| Formula | Symmetry | System | Theory | Remark | Relaxation volume (charge 0) [Å³] | Slope of the formation energy with tensile biaxial strain in the (001) plane (charge 0) [meV/%] | Slope of the formation energy with tensile strain under uniaxial stress along [100] (charge 0) [meV/%] |
|---|---|---|---|---|---|---|---|
| monoclinic HfO₂ | P2₁/c, no. 14 | interstitial H paired with substitutional Sc on the Hf site, in its lowest form at each charge | DD-r2SCAN | not checked against measurements | -0.1 | -44 | -16 |